First-principles data

- ordered Mg0.5Cd0.5S0.25Te0.75 [Cm]: PET-MAD-S 1.6 (machine-learned potential) cell volume per atom 31.5 Å³ per atom
- SrAlGaGe2O8 [P3]: PBEsol cell volume per atom 14.9 Å³ per atom
- Nb8Sn [Fmmm]: PBEsol cell volume per atom 17.9 Å³ per atom
- Hg3K6O [C2/m], pressure: 2 GPa: LDA cell volume per atom 28.3 Å³ per atom